Computed values

trigonal SrCd2Br6 in P-31m by DFT-r2SCAN => largest principal effective mass of holes 5.45 m₀, VB1–VB2 splitting at the VBM 0.24 eV, minimum energy separation to the next conduction band for states near the CBM 0.79 eV, minimum splitting between the top two valence bands near the VBM 0.00 eV, magnitude of the exchange splitting of the conduction band edge 0.00 eV, abs(Ev↑ − Ev↓) 0.00 eV
monoclinic BiICl2 in C2/m by DFT-r2SCAN => largest principal effective mass of holes 1.66 m₀, VB1–VB2 splitting at the VBM 0.32 eV, minimum energy separation to the next conduction band for states near the CBM 0.37 eV, minimum splitting between the top two valence bands near the VBM 0.02 eV
SbO(AsO4) in P212121 by r²SCAN+rVV10 (remark: or more) => largest principal effective mass of holes 50 m₀
ilmenite magnesium metastannate by r²SCAN+rVV10 => largest principal effective mass of holes 3.20 m₀, VB1–VB2 splitting at the VBM 0.17 eV, minimum energy separation to the next conduction band for states near the CBM 3.20 eV, minimum splitting between the top two valence bands near the VBM 0.01 eV
orthorhombic HgZn2F6 in Pnma by r²SCAN+rVV10 => largest principal effective mass of holes 17.87 m₀, VB1–VB2 splitting at the VBM 0.08 eV, minimum energy separation to the next conduction band for states near the CBM 1.01 eV, minimum splitting between the top two valence bands near the VBM 0.00 eV, magnitude of the exchange splitting of the conduction band edge 0.00 eV, abs(Ev↑ − Ev↓) 0.00 eV
NaYCdF6 in P3 by r²SCAN+rVV10 => largest principal effective mass of holes 17.47 m₀, VB1–VB2 splitting at the VBM 0.02 eV, minimum energy separation to the next conduction band for states near the CBM 3.07 eV, minimum splitting between the top two valence bands near the VBM 0.00 eV, magnitude of the exchange splitting of the conduction band edge 0.00 eV, abs(Ev↑ − Ev↓) 0.00 eV
Ga2SnO4Cl2 in C2/m by r²SCAN+rVV10 (remark: or more) => largest principal effective mass of holes 50 m₀
TlInCl4 in I-42m by r²SCAN+rVV10 => largest principal effective mass of holes 1.06 m₀, VB1–VB2 splitting at the VBM 0.91 eV, minimum energy separation to the next conduction band for states near the CBM 2.00 eV, minimum splitting between the top two valence bands near the VBM 0.82 eV
rhombohedral ScInF6 in R-3 by r²SCAN+rVV10 => largest principal effective mass of holes 10.84 m₀, VB1–VB2 splitting at the VBM 0.07 eV, minimum energy separation to the next conduction band for states near the CBM 1.03 eV, minimum splitting between the top two valence bands near the VBM 0.00 eV
orthorhombic KInClF3 in Cmcm by r²SCAN+rVV10 (remark: or more) => largest principal effective mass of holes 50 m₀
orthorhombic LaBi3O4I4 in Amm2 by DFT-r2SCAN (remark: or more) => largest principal effective mass of holes 50 m₀
cubic Tl2TeCl6 in Fm-3m by r²SCAN+rVV10 => largest principal effective mass of holes 2.85 m₀, VB1–VB2 splitting at the VBM 1.08 eV, minimum energy separation to the next conduction band for states near the CBM 0.97 eV, minimum splitting between the top two valence bands near the VBM 0.99 eV